Computed values

formula, space group, theory, remark, ΔH_mix relative to CoNiGa2 (P4/mmm) and CoNiHg2 (P4/mmm) [meV per atom]
CoNiGaHg, Pmmm, r2SCAN, doubtful: two programs disagree under PBEsol, 155.9